First-principles data

La12Sn3Al [P4/mmm] was studied in r2SCAN+SOC, where its density of electronic states g(E) within roughly 0.4 eV on either side of the Fermi level equals 1.155 states/eV per atom.
Within v2-sregTM, VPtHfS₆ [P312] (remark: doubtful: the average over energy may be far from the value at the Fermi level itself, and can even change the other way) is found to have a density of electronic states g(E) within roughly 0.4 eV on either side of the Fermi level of 0.334 states/eV per atom.